CuPd2In3 (P-3m1) was studied in r2SCAN+rVV10, where its cell volume per atom equals 17 A^3/atom. BaCl4 (barium chloride) (P-1) was studied in WC (remark: doubtful: it includes the strain energy of another functional's geometry), where its formation energy per atom equals -1.6 eV per atom. Within DFT-PBEsol, Sr6SiGeO2 (Imm2) (P = 1.5 GPa) is found to have a lowest ω_opt(Γ) (< 0 if imaginary) of 13.72 cm-1. Ra2SrSeS2 (C2/c) was studied in DFT-r2SCAN, where its one-third of the trace of the high-frequency dielectric tensor equals 4.414 and its orientationally averaged refractive index in the long-wavelength limit equals 2.101. Mg4ZnCu3 (P4/mmm) was studied in PET-MAD-S 1.6 (machine-learned potential), where its cell volume per atom equals 16 A^3/atom. Ti2NbTe2 (titanium niobium telluride) (I4/mmm) (at the lattice parameters of Hf2NbTe2) was studied in HSE06+D3(BJ) (remark: without LO-TO splitting), where its ω_max(Γ) equals 273 cm-1. Within DFT-HSE06, BeCN2 (I-4m2) (under biaxial strain of +1.5% in the (001) plane) is found to have a theoretical energy band gap of 5.1 eV. Within DFT-PBEsol, SrRu2O6 (strontium ruthenium oxide) (P-31m) (under biaxial strain of +1.6% in the (10-10) plane, other dimensions fixed) is found to have an E_strain of 4.446 meV per atom and a mean in-plane stress σ_∥ (positive = tensile) of 3.189 GPa.